Simulation summary

Calculations on Mn2Sn [I4/mmm, #139] with DFT (r2SCAN) (remark: doubtful) yield an elastic stiffness c44 of 69.61 GPa and a Poisson's ratio (Voigt–Reuss–Hill average) of 0.348.

With r2SCAN+D3(BJ), we obtain for BaSrSi4 [F-43m, #216] an enthalpy of formation of -0.24 eV per atom.

Calculations on HfZrTiN3 [P-6m2, #187] with DFT (r2SCAN) yield an electrical resistivity at 300 K of 26.3 μΩ·cm.

With DFT (LDA), we obtain for Mo4ZnInC2 [P-6m2] a DOS near EF (about ±0.2 eV) of 0.554 states/eV per atom.

With PET-OMat-S (machine-learned potential), we obtain for CdB2GeO6 [R-3, #148] a bulk modulus B of 141 GPa.

Calculations on Ga2AlNP2 [I-4m2, #119] (ε_[001] = -1.5%, uniaxial) with hybrid DFT (HSE06) yield a calculated Eg of 1.65 eV.

Calculations on CuHf2P3 [P-4m2, #115] with DFT (r2SCAN) yield a density of 8.661 g/cm3, a nearest-neighbor distance averaged over all atoms of 2.582 Å, a lattice parameter a of 3.554 Å, a cell length c of 7.795 Å and an average first-shell bond length around the P site of 2.648 Å.

Calculations on HfZr2TaN4 [P3m1, #156] with WC yield a DOS near EF (about ±0.2 eV) of 0.351 states/eV per atom.